First-principles data

r2SCAN run on LiNbRu2 (211) (Fm-3m) finished: surface energy per unit area = 2.34 J/m^2